Simulation summary

Q: What does r²SCAN+rVV10 give for (cyclopentadienyl)tris(dimethylamido)hafnium adsorbed on a full inhibitor layer of ethanethiol (bound by EtSH → C2H5S* + ½ H2; 6.1 per nm²), less one molecule per cell, on W(110) (clean surface) (A = 1.48 nm² per cell) (remark: not checked against measurements)?
A: The E_ads of the molecule (negative = bound) is -0.61 eV.